| Compound | Symmetry | System | Theory | Remark | Result |
|---|---|---|---|---|---|
| beta-Ga2O3 | - | W-on-Ga substitution, octahedrally coordinated Ga site, q = +3 | r²SCAN | - | distance from W to O (the 5th to 6th nearest O) 2.02 Å; stretching force constant between W and O (the 5th to 6th nearest O) 4.8 eV/Å² |
| ZnInGaO4 | R3m | W on Ga's site, ordered model, charge +3 | HSE06 | its small supercell probably lowers the symmetry | distance from W to O (the 3 nearest O) 1.82 Å; stretching force constant between W and O (the 3 nearest O) 27.1 eV/Å²; distance from W to O (the 4th to 5th nearest O) 1.91 Å; stretching force constant between W and O (the 4th to 5th nearest O) 12.5 eV/Å² |